Simulation summary

When W vacancy in WSi2 (space group I4/mmm) is calculated with RPBE + transition-state theory with r²SCAN vibrations (remark: the same calculation in r2SCAN missed its lab check on diffusion in compounds), the log10 of the defect's own diffusion coefficient in cm²/s at 300 °C (along c) is -59.9.